DFT results

We ran LDA on Cs2PtAs2 in Cmcm (remark: doubtful: it includes the strain energy of another functional's geometry) and found that its energy of formation is -0.5 eV/atom.

When Be2Si2PAs3 in C2 is calculated with TPSS, the mean electron mass is 0.37 m_e.